DFT results

orthorhombic CuNiTe3 (Cmc2_1) by DFT (r2SCAN) => n(Te 5p) per atom summed over filled states 4.3, occupied Te 5p band centre relative to E_F -3.78 eV
orthorhombic Ni2Sn2TaY (Pmn2_1) by DFT (r2SCAN) => average Bader charge of Y 1.61 e, average Bader charge of Ta 1.22 e, average Bader charge of Ni -1.05 e, average Bader charge of Sn -0.37 e
tetragonal AsCaGeRu2 (I4mm) by DFT (r2SCAN) => volume per atom 18 Å^3/atom
monoclinic AlAu11Ca (C2/m) by DFT (r2SCAN) => plasma energy ħω_p 5.09 eV, rms electron group velocity at E_F 8.33 ×10⁵ m/s, ρ·λ 16.7 ×10⁻¹⁶ Ω m², lowest free-carrier plasma energy 4.33 eV, maximum Drude plasma frequency 5.70 eV, product of bulk resistivity and mean free path (ρ_0λ) along the optimal axis 13.6 ×10⁻¹⁶ Ω m²
rhombohedral Al8Fe9Y2 (R-3m) by DFT (r2SCAN) => 4d-projected local density of states at the Fermi level per eV per yttrium atom 0.25, 3d-projected local density of states at the Fermi level per eV per iron atom 0.50, 3p-projected local density of states at the Fermi level per eV per aluminum atom 0.19
tetragonal CuHf4In (P4/mmm) by DFT (r2SCAN) => wavelength of the reflectance dip 690 nm, reflectance at the dip minimum 50 %
rhombohedral AsBi6O12 (R-3) by DFT (r2SCAN) => V_zz at the Bi nucleus 18.0 ×10²¹ V/m², asymmetry parameter of the electric field gradient at Bi 0.96, Bi quadrupolar coupling magnitude 184 MHz, highest NQR transition frequency for Bi 28.2 MHz, V_zz at the As nucleus 0.58 ×10²¹ V/m², asymmetry parameter of the electric field gradient at As 0.00
orthorhombic CaGeS2 (Pmc2_1) by DFT (r2SCAN) => C11 99.3 GPa, C12 47.5 GPa, C13 25.4 GPa, C22 80.1 GPa, C23 7.1 GPa, C33 88.8 GPa
trigonal GeNiO6Te (P-31c) by r2SCAN+U => Ni-site μ_spin magnitude (incl. SOC) 1.76 Bohr magnetons
A15-type GeV3 by DFT (r2SCAN) => interband imaginary permittivity ε″ at 0.5 eV 68, interband imaginary permittivity ε″ at 0.75 eV 40, interband imaginary permittivity ε″ at 1 eV 37, interband imaginary permittivity ε″ at 1.25 eV 46, interband imaginary permittivity ε″ at 1.5 eV 38, interband imaginary permittivity ε″ at 2 eV 32
rhombohedral InSb2Se (R3m) by r2SCAN+rVV10 => volume per atom 29 Å^3/atom
CeHg3Se2F6 (C2/m) by r2SCAN+rVV10 => volume per atom 18 Å^3/atom
monoclinic MoSe6Ta2 (C2/m) by hybrid DFT (HSE06) => theoretical band gap including spin-orbit coupling 0.00 eV
monoclinic Ba2Nb2O7 (C2/m) by DFT (r2SCAN) => n(Ba 5p) per atom summed over filled states 6.0, band center ε_5p − E_VBM of occupied Ba states -9.70 eV, n(Nb 4d) per atom summed over filled states 2.7, band center ε_4d − E_VBM of occupied Nb states -2.50 eV, n(O 2p) per atom summed over filled states 5.0, band center ε_2p − E_VBM of occupied O states -1.38 eV
monoclinic O12Rh2Se4Sr (P2/m) by DFT (r2SCAN) => C46 -0.6 GPa
monoclinic BaO8P2Ta (C2/m) by DFT (r2SCAN) => site-averaged Ta spin moment (incl. induced contributions) 1 Bohr magnetons